Calculations on gaseous YMe2(OH) (name: hydroxodimethylyttrium) with ωB97X-D3(BJ) yield a Y-C distance (center to ligand) of 2.370 Å, a Y-O distance of 2.020 Å, a C-Y-C angle of 115 degrees and a C-Y-O angle of 120 degrees.

Calculations on gaseous YMeCl2⁻ (doublet, anion of: dichloro(methyl)yttrium) with ωB97X-D3(BJ) yield a Y-C distance of 2.363 Å, a Y-Cl distance (center to ligand) of 2.519 Å, a smallest C-Y-Cl angle of 108 degrees, a largest C-Y-Cl angle of 109 degrees and a Cl-Y-Cl angle of 115 degrees.